1. chalcopyrite copper indium disulfide, temperature: 300 K: r2SCAN lattice thermal conductivity 9.1 W/(m K), isotopically pure lattice thermal conductivity 9.2 W/(m K), lattice thermal conductivity in 100 nm grains 3.7 W/(m K), lattice thermal diffusivity 5.1 mm²/s, isochoric heat capacity 1.79 MJ/(m³ K), heat capacity weighted anharmonic linewidth percent of frequency 1.8 [observed: thermal conductivity 3.7 W/(m K) (chalcopyrite)]